We ran DFT (PBEsol) on the neutral As vacancy in SrRh6GeAs3 [P-6m2] (33-atom cell, chemical potentials of the pure elements) and found that its formation energy is 3.05 eV.

We ran hybrid DFT (HSE06) on a C-for-O substitution (4-fold site) in wolframite-type InVO4 [P2/c] (on 1 of 32 sublattice sites) (remark: doubtful: the cells may differ in a second way, such as a distortion that only some of them made, so their differences needn't come from the stated change) and found that its calculated widest DOS gap near the Fermi level E_F is 2.212 eV and its calculated HOMO-LUMO energy gap ΔE_HL is 2.212 eV.

We ran DFT (r2SCAN) on the (101) surface of calcium nickel antimonide CaNi4Sb2 [I4/mcm] (d_slab = 13.5 Å) and found that its mean nearest-neighbour distance is 2.519 Å, its z_max − z_min of the slab's atomic positions is 12.48 Å and its minimum interatomic distance is 2.333 Å.

We ran DFT (PBEsol) on a (100)-oriented film of Ca-Au-Ga compound CaAuGa (approximately 8 Å thick, indexed in the ordered unit cell, with Y on the outermost Ca sites) and found that its electron work function is 3.27 eV.

When a neutral Sr vacancy in Sr3Ni4Ge4 [I-43m] (33-atom cell) is calculated with hybrid DFT (HSE06), the electronic density of states near the Fermi level (within about 0.4 eV) is 0.468 states/eV per atom.

When undoped MoO3 (Pnma) is measured, the band gap is 2.9 eV (crystalline). We ran HISS on a Mg-for-Mo substitution in MoO3-II [P21/m] (on 1 of 8 sublattice sites) and found that its calculated widest DOS gap near the Fermi level E_F is 4.439 eV, its calculated HOMO-LUMO energy gap ΔE_HL is 4.439 eV, its net spin magnetic moment per cell is 2 μ_B and its largest local spin magnetic moment μ_spin is 0.725 μ_B.

When the neutral Sn vacancy in cadmium tin telluride CdSn2Te3 [I4/mmm] (30-atom supercell) is calculated with DFT (r2SCAN), the electronic density of states near the Fermi level (within about 0.4 eV) is 0.263 states/eV per atom.

We ran r²SCAN+rVV10 on a Rh-for-Hf substitution in AlB2-type HfB2 (on 1 of 8 sublattice sites) and found that its substitutional energy is 4.48 eV.

When the neutral Zn vacancy in Ba-Zn-Al compound Ba4ZnAl [P4/mmm] (24-atom supercell) is calculated with DFT (r2SCAN), the electronic density of states near the Fermi level (within about 0.4 eV) is 0.991 states/eV per atom.

We ran DFT (r2SCAN) on Sn substituting for As (9-fold site) in CaRh6As4 [P-6m2] (1 in 12) and found that its electronic density of states near the Fermi level (within about 0.4 eV) is 0.466 states/eV per atom.

We ran OFR2 on a Cd-for-Ir substitution in A15 Cr3Ir (on 1 of 8 sublattice sites) (remark: doubtful: it includes the strain energy of another functional's geometry) and found that its substitutional energy is 2.63 eV.

When As substituting for Si (site 3 of 3) in Ca2RhPt3Si4 [C222] (1 in 12) is calculated with PET-OMat-S (machine-learned potential), the substitutional energy is 0.47 eV.